amorphous 1:3:2 indium-gallium-zinc oxide, In atom (neighbours O at 2.11, 2.15, 2.19, 2.20, 2.24 and 2.28 Å; nearest metal Ga at 3.01 Å), defect-free, quenched sample 5; HSE06 ΔSCF on r²SCAN geometries (remark: not checked against measurements; a learned potential made the glass); core-level In 3d binding-energy shift (relative to its element's mean in the defect-free film) 0.07 eV
wurtzite AlN doped with 33.3% Gd on the cation sites, (0001) film at -3% biaxial strain, one quasi-random Al32Gd16N48 cell; DFT-r2SCAN (remark: not checked against measurements); longitudinal sound speed along c at open circuit 7.20 km/s
TiB2 (space group P6/mmm), interstitial Ni; PBEsol on r²SCAN geometries (remark: not checked against measurements; may not be converged with the cell's size); solution energy (against bulk Ni) 6.97 eV
C2H4 adsorbed on Si(100)-(2×1), with one NH2 and one H on each dimer, and every NH2 on the same side of the row, coverage 0.85 per nm², reacted: 2 of its C on 1 Si, inserted into a surface bond, and in the surface 1 Si-Si bond opened; ωB97M-V//r²SCAN+rVV10 (remark: not checked against measurements; other products may be lower); reactive adsorption energy from the gas (negative if exothermic) -1.39 eV
the reaction HCHO* → CH2* + O* on Mo(321); r²SCAN+rVV10//rev-vdW-DF2 (remark: not checked against measurements); reaction energy (each species adsorbed separately) -1.45 eV
gaseous Mg(SH)⁺, singlet, cation of: (sulfanyl)magnesium; ωB97X-D3(BJ); Mg-S distance 2.213 Å
Co at the Σ3 (111)[1-10] symmetric tilt grain boundary of bcc Nb, most stable interstitial site, one solute atom per 0.76 nm²; DFT-r2SCAN (remark: this method missed its lab check; a lower structure of the clean boundary exists); segregation energy from a substitutional site in bulk Nb (negative if bound) -0.94 eV
Ru(cyclo[CCHCHCHCH])Cp adsorbed on Ru(10-15); optB88-vdW//rev-vdW-DF2 (remark: the same calculation in rev-vdW-DF2 missed its lab check); formation energy (against Ru(s), CH4(g) and H2(g)) 8.17 eV